Simulation summary

dried a-SiO<sub>2</sub> with strained, exposed Si sites and 1.4 free OH/nm², MoO2Cl2 adsorbed on a full inhibitor layer of aniline (bound by aniline → C6H6N* + H*; 1.4 per nm²), less one molecule per cell,, lateral cell area: 1.45 nm² by HSE06-D3(BJ)//r²SCAN+rVV10 (remark: not checked against measurements; its electronic state is in doubt; one patch of a glass that a learned potential made; the slab has a lower form) → energy change on adsorption of the intact molecule (negative if bound) -0.75 eV